According to DFT-LDA, Ta<sub>2</sub>Mo<sub>9</sub> in P-1 has a density of states within about 0.4 eV of the Fermi level of 0.536 states/eV per atom.

According to r2SCAN meta-GGA, a neutral Y vacancy in YCu3O4 in Pm-3n (32-atom cell, from the pure elements) has a formation energy of 7.95 eV.